Computed values

## cubic diamond (carbon), (111) slab, 4.1 Å film, hydrogen-capped
PBE results
ionization potential: 4.21 eV

## alpha-SnO (P4/nmm), sheet, 4 layers
PBE+D3(BJ) results
ionization potential: 4.20 eV
lab value: SnO (P4/nmm): ionisation energy 4.65 eV (film, p-type, measured in air, photoelectron spectroscopy in air)

## monoclinic yttrium niobate (YNbO4) (P2_1), (100) slab, 15.3 Å film
vdW-DF-C09 results
ionization potential: 6.71 eV

## Ga3P3H2 (R3m), sheet, 1 layer
PBE+D3(BJ) results
remark: doubtful
ionization potential: 3.57 eV